First-principles data

formula & symmetry & case & theory & remark & result \\
\hline
monoclinic zirconia & - & Si–Si defect pair (Si$_{\mathrm{Zr}}$–Si$_{\mathrm{Zr}}$), charge +1, spin 1/2, about C1 symmetry, nucleus: O with 1 O at 2.13 Å and 3 Zr at 2.16 to 2.21 Å, with the most spin & r2SCAN on HSE06 geometries & in a test radical the isotropic part was over 25% off the all-electron value & isotropic part of the ¹⁷O hyperfine tensor -105 MHz; ¹⁷O anisotropic hfi parameter (A∥ − a)/2 -90.1 MHz \\
sapphire (alumina) & - & Ca–Si defect pair (Ca$_{\mathrm{Al}}$–Si$_{\mathrm{Al}}$), charge +2, spin 1, about C1 symmetry, nucleus: O with 3 Al at 1.86 to 1.93 Å and 1 Ca at 2.14 Å, 2.15 Å from the atom with the most spin & PBEsol on HSE06 geometries & - & isotropic part of the ¹⁷O hyperfine tensor -21.6 MHz; ¹⁷O anisotropic hfi parameter (A∥ − a)/2 -27.2 MHz; ¹⁷O quadrupolar coupling constant C$_Q$ -4.36 MHz; spin density integrated over the atom's Voronoi cell 0.337 electrons \\
α-quartz silica & P3$_2$21 & Ge–K defect pair (Ge$_{\mathrm{Si}}$–K$_{\mathrm{i}}$), charge 0, spin 1/2, about C1 symmetry, nucleus: O with 1 Si at 1.60 Å, 1 Ge at 1.86 Å and 1 K at 2.46 Å, 1.86 Å from the atom with the most spin & PBEsol on HSE06 geometries & this charge is never the stable one & isotropic part of the ¹⁷O hyperfine tensor -56.3 MHz; ¹⁷O anisotropic hfi parameter (A∥ − a)/2 -6.93 MHz; ¹⁷O quadrupolar coupling constant C$_Q$ -6.00 MHz; spin density integrated over the atom's Voronoi cell 0.049 electrons \\
monoclinic hafnium oxide & P2$_1$/c & C–Lu defect pair (C$_{\mathrm{O}}$–Lu$_{\mathrm{Hf}}$), charge +2, spin 1/2, on the O site with 3 Hf at a mean 2.08 Å, about C1 symmetry, nucleus: O with 1 C at 1.41 Å and 3 Hf at 2.22 to 2.53 Å, 1.41 Å from the atom with the most spin & PBEsol on HSE06 geometries & - & isotropic part of the ¹⁷O hyperfine tensor -3.47 MHz; ¹⁷O anisotropic hfi parameter (A∥ − a)/2 -14.0 MHz; ¹⁷O quadrupolar coupling constant C$_Q$ -7.14 MHz; spin density integrated over the atom's Voronoi cell 0.092 electrons \\
rutile tin dioxide & - & substitutional C on the O site (C$_{\mathrm{O}}$), charge +3, spin 1/2, about C1 symmetry, nucleus: O with 1 C at 1.38 Å and 2 Sn at 2.25 to 2.29 Å, 1.38 Å from the atom with the most spin & r2SCAN on HSE06 geometries & this charge is never the stable one; a lower, rearranged state exists; in a test radical the isotropic part was over 25% off the all-electron value & isotropic part of the ¹⁷O hyperfine tensor -9.83 MHz; ¹⁷O anisotropic hfi parameter (A∥ − a)/2 -7.56 MHz \\
ZnO (zinc oxide) & - & Cu–Na defect pair (Cu$_{\mathrm{Zn}}$–Na$_{\mathrm{Zn}}$), charge -1, spin 1/2, about Cs symmetry, nucleus: O with 3 Zn at 1.95 to 1.97 Å and 1 Cu at 2.00 Å, 2.0 Å from the atom with the most spin, mean of 2 alike & PBEsol on HSE06 geometries & - & isotropic part of the ¹⁷O hyperfine tensor -16.8 MHz; ¹⁷O anisotropic hfi parameter (A∥ − a)/2 -11.3 MHz; ¹⁷O quadrupolar coupling constant C$_Q$ -0.81 MHz; spin density integrated over the atom's Voronoi cell 0.067 electrons \\
ordered Hf$_{0.5}$Zr$_{0.5}$O$_2$ & Pc & La–Ti defect pair (La$_{\mathrm{Zr}}$–Ti$_{\mathrm{Hf}}$), polar orthorhombic phase, Hf and Zr in alternate (001) planes, charge 0, spin 1/2, about C1 symmetry, nucleus: O with 1 Ti at 1.92 Å, 1 O at 2.13 Å, 1 Zr at 2.13 Å and 1 La at 2.39 Å, 2.13 Å from the atom with the most spin & r2SCAN on HSE06 geometries & a lower, rearranged state exists; in a test radical the isotropic part was over 25% off the all-electron value & isotropic part of the ¹⁷O hyperfine tensor -71.5 MHz; ¹⁷O anisotropic hfi parameter (A∥ − a)/2 -63.2 MHz \\
ZrSiO4 & I41/amd & F on O's site next to F on O's site, charge +1, spin 1/2, about C2 symmetry, nucleus: O with 1 Si at 1.61 Å and 2 Zr at 2.14 to 2.20 Å, 2.14 Å from the atom with the most spin, mean of 2 alike & PBEsol on HSE06 geometries & this charge is never the stable one & isotropic part of the ¹⁷O hyperfine tensor 6.84 MHz; ¹⁷O anisotropic hfi parameter (A∥ − a)/2 -2.08 MHz; spin density integrated over the atom's Voronoi cell 0.040 electrons \\
hexagonal La2O3 & P-3m1 & N on O's site next to N on O's site, charge +3, spin 1/2, on the O site with 4 La at a mean 2.39 Å and the O site with 4 La at a mean 2.39 Å, about Ci symmetry, nucleus: O with 4 La at 2.38 to 2.46 Å, 2.87 Å from the atom with the most spin, mean of 2 alike & DD-PBE0 on HSE06 geometries & - & isotropic part of the ¹⁷O hyperfine tensor -3.19 MHz; ¹⁷O anisotropic hfi parameter (A∥ − a)/2 -2.04 MHz; ¹⁷O quadrupolar coupling constant C$_Q$ -0.56 MHz; spin density integrated over the atom's Voronoi cell 0.013 electrons \\
rutile germanium dioxide & - & Al–N defect pair (Al$_{\mathrm{Ge}}$–N$_{\mathrm{O}}$), charge +1, spin 1/2, about C1 symmetry, nucleus: O with 3 Ge at 1.88 to 1.92 Å, 2.98 Å from the atom with the most spin & PBEsol on HSE06 geometries & this charge is never the stable one & isotropic part of the ¹⁷O hyperfine tensor -1.77 MHz; ¹⁷O anisotropic hfi parameter (A∥ − a)/2 -1.99 MHz; ¹⁷O quadrupolar coupling constant C$_Q$ 7.73 MHz; spin density integrated over the atom's Voronoi cell 0.012 electrons \\
cubic yttrium oxide & Ia-3 & substitutional Sn on the Y site (Sn$_{\mathrm{Y}}$), charge 0, spin 1/2, on the Y site with 6 O at a mean 2.28 Å, about S6 symmetry, nucleus: O with 3 Y at 2.26 to 2.33 Å and 1 Sn at 2.27 Å, 2.27 Å from the atom with the most spin, mean of 6 alike & PBEsol on HSE06 geometries & this charge is never the stable one & isotropic part of the ¹⁷O hyperfine tensor -62.2 MHz; ¹⁷O anisotropic hfi parameter (A∥ − a)/2 -9.93 MHz; ¹⁷O quadrupolar coupling constant C$_Q$ -3.11 MHz; spin density integrated over the atom's Voronoi cell 0.082 electrons \\
β-gallium oxide & C2/m & Li–N defect pair (Li$_{\mathrm{Ga}}$–N$_{\mathrm{O}}$), charge +2, spin 1/2, on the Ga site with 4 O at a mean 1.84 Å and the O site with 3 Ga at a mean 1.87 Å, about C1 symmetry, nucleus: O with 1 N at 1.33 Å and 2 Ga at 2.17 to 2.22 Å, 1.33 Å from the atom with the most spin & r2SCAN on HSE06 geometries & in a test radical the isotropic part was over 25% off the all-electron value & isotropic part of the ¹⁷O hyperfine tensor -36.8 MHz; ¹⁷O anisotropic hfi parameter (A∥ − a)/2 -31.9 MHz \\
MgO (magnesium oxide) & - & Na–Ti defect pair (Na$_{\mathrm{Mg}}$–Ti$_{\mathrm{Mg}}$), charge 0, spin 1/2, about Cs symmetry, nucleus: O with 4 Mg at 2.02 to 2.15 Å, 1 Ti at 2.05 Å and 1 Na at 2.23 Å, 2.05 Å from the atom with the most spin & PBEsol on HSE06 geometries & - & isotropic part of the ¹⁷O hyperfine tensor 2.54 MHz; ¹⁷O anisotropic hfi parameter (A∥ − a)/2 -4.43 MHz; ¹⁷O quadrupolar coupling constant C$_Q$ -1.13 MHz; spin density integrated over the atom's Voronoi cell 0.029 electrons \\